Simulation summary

* gas-phase oxidative addition of CH4 to Rh(Me-amd)(CO) to give RhH(Me-amd)(CH3)(CO), Me-amd: N,N'-dimethylacetamidinate: transition-state theory with Eckart tunneling on ωB97M-V//ωB97X-D3(BJ) (remark: this method missed its lab check on rates; overstated, as the saddle lies below the reactants; may be far slower at low pressure) log₁₀[k∞(100 °C)/(cm³ molec⁻¹ s⁻¹)] -12.3, log₁₀[k∞(200 °C)/(cm³ molec⁻¹ s⁻¹)] -12.5, log₁₀[k∞(300 °C)/(cm³ molec⁻¹ s⁻¹)] -12.5, log₁₀[k∞(400 °C)/(cm³ molec⁻¹ s⁻¹)] -12.5
* gas-phase protolysis Mo(CH2CHCH2)Cp(CO)2 + HN(CH3)2 → Mo(N(CH3)2)Cp(CO)2 + CH3CHCH2: transition-state theory with Eckart tunneling on PW6B95-D3(BJ)//ωB97X-D3(BJ) (remark: the same calculation in ωB97M-V missed its lab check on rates) log₁₀[k∞(100 °C)/(cm³ molec⁻¹ s⁻¹)] -30.4, log₁₀[k∞(200 °C)/(cm³ molec⁻¹ s⁻¹)] -27.2, log₁₀[k∞(300 °C)/(cm³ molec⁻¹ s⁻¹)] -25.1, log₁₀[k∞(400 °C)/(cm³ molec⁻¹ s⁻¹)] -23.5